{"compound": "Mg-Sc compound MgSc5", "space_group": "P-6m2", "method": "DFT-r2SCAN", "electronic DOS in a window of about ±0.4 eV centered on the Fermi energy [states/eV per atom]": 1.581}
{"compound": "La-Sc-Ni compound LaScNi10", "space_group": "Pmmm", "system": "neutral C_i, 24-site supercell, all Δμ = 0 relative to the elemental phases", "method": "DFT-PBEsol", "defect formation enthalpy ΔHf [eV]": 1.1}
{"compound": "YAlCO", "space_group": "P6_3mc", "system": "N_C, 1/8 substitution", "method": "DFT (LDA)", "calculated maximum gap around the Fermi energy [eV]": 1.107, "calculated E_gap (HOMO-LUMO) [eV]": 0.000}
{"compound": "TaMoC2 (tantalum molybdenum carbide)", "space_group": "P3", "system": "Zr_Ta (site 1 of 3), 1/9 substitution", "method": "DFT-HSE06", "remark": "doubtful: it includes the strain energy of another functional's geometry", "substitution energy E_sub [eV]": 0.8}
{"compound": "Mo", "system": "slab cut parallel to the (001) plane, ~8 Å thick", "method": "DFT-PBEsol", "lattice parameter a [Å]": 4.995, "lattice parameter b [Å]": 4.995, "average nearest-neighbour interatomic distance [Å]": 2.479, "thickness t measured between outermost atomic centres [Å]": 7.122}
{"compound": "(101)-oriented LaIrSbO surface", "space_group": "P4/nmm", "system": "d_slab = 7.6 Å", "method": "DFT-HSE06", "vacuum work function [eV]": 3.7}
{"compound": "NaBeP (sodium beryllium phosphide)", "space_group": "P4/nmm", "system": "(100) slab, d_slab = 13.1 Å", "method": "PBEsol+D3(BJ)", "electron affinity (EA) [eV]": 2.4}
{"compound": "Ba-Au-Ga compound BaAu3Ga2", "space_group": "P6/mmm", "system": "In_Au, 1/18 substitution", "method": "DFT-HSE06", "substitution energy E_sub [eV]": 0.3}
{"compound": "BaSr4Ta4O15 (barium strontium tantalum oxide)", "space_group": "P3m1", "method": "DFT-PBEsol", "calculated band gap [eV]": 3.0}
{"compound": "Ti-W-Zn compound Ti3W2Zn", "space_group": "P4/mmm", "system": "(110) slab, d_slab = 6.7 Å", "method": "WC", "vacuum work function [eV]": 4.1}
{"compound": "CuFeSb", "space_group": "P4/nmm", "system": "(100) surface, 9.6 Å film", "method": "DFT-PBEsol", "electronic DOS in a window of about ±0.2 eV centered on the Fermi energy [states/eV per atom]": 0.673, "electron spin polarization in an energy window around EF [%]": -26.61, "maximum local spin moment [μ_B]": 2.467}
{"compound": "(010)-oriented Ga2Al2AsSb3 surface", "space_group": "Cm", "system": "d_slab = 4.3 Å", "method": "DFT-HSE06", "average nearest-neighbour interatomic distance [Å]": 2.511, "distance between the top and bottom atomic planes of the slab [Å]": 2.850, "shortest interatomic distance [Å]": 2.391}
{"compound": "In3GaPAs3", "space_group": "P3m1", "method": "r²SCAN+D4", "calculated band gap [eV]": 0.3}
{"compound": "K6AsBi", "space_group": "P-6m2", "method": "PET-OMat-S (machine-learned potential)", "remark": "without LO-TO splitting", "ω_max(Γ) [1/cm]": 132}
{"compound": "CaH4SeO6", "space_group": "C2/c", "system": "S substituting for O (next to 2 H and 1 Se), 1 in 12", "method": "TASK", "calculated maximum gap around the Fermi energy [eV]": 4.133, "calculated E_gap (HOMO-LUMO) [eV]": 4.133}
{"compound": "Sr2NiCu", "system": "(10-10) film, about 7 Å thick (on the ordered crystal's own axes), with Ag for the outermost Cu", "method": "DFT-HSE06", "calculated band gap [eV]": 0.0}
{"compound": "ErAgSi (erbium silver silicide)", "space_group": "P-62m", "method": "DFT-PBEsol", "atomic volume [Å3/atom]": 19}
{"compound": "(100)-oriented Rb2VCl3F surface", "space_group": "Immm", "system": "d_slab = 6.3 Å", "method": "DFT-PBEsol", "remark": "not the ground state", "maximum local spin moment [μ_B]": 2.261}
{"compound": "La-Y-Pt compound LaYPt2", "space_group": "Amm2", "system": "Zr_La, 1/6 substitution", "method": "optB88-vdW", "remark": "doubtful: it includes the strain energy of another functional's geometry", "substitution energy E_sub [eV]": 0.4}
{"compound": "AuAlS2 (gold aluminum sulfide)", "space_group": "P4_2/m", "system": "neutral V_Au, cell size N_atoms = 32", "method": "DFT-PBEsol", "remark": "doubtful: the moment doesn't fit the electron count, so bands are partly filled on this k-mesh", "total magnetic moment per cell [μ_B]": 0.853, "maximum local spin moment [μ_B]": 0.176}
{"compound": "Ca-Cu-Zn compound CaCu4Zn2", "space_group": "I4/mmm", "method": "DFT-r2SCAN", "formation energy per atom [eV per atom]": -0.1}
{"compound": "Mn-Co-Zn compound Mn2CoZn", "space_group": "F-43m", "method": "DFT-r2SCAN", "electronic DOS in a window of about ±0.2 eV centered on the Fermi energy [states/eV per atom]": 0.800, "mean Fermi speed [10⁵ m/s]": 1.776, "electron spin polarization in an energy window around EF [%]": -27.95, "maximum local spin moment [μ_B]": 3.426}
{"compound": "CdZn4Te5 (cadmium zinc telluride)", "space_group": "I-4", "system": "(100) slab, d_slab = 4.9 Å", "method": "HISS+SOC", "calculated band gap [eV]": 2.8}
{"compound": "Rb2CdZn2O4", "space_group": "C2/m", "system": "(110) surface, 9.8 Å film", "method": "DFT-r2SCAN", "ionization energy [eV]": 4.2}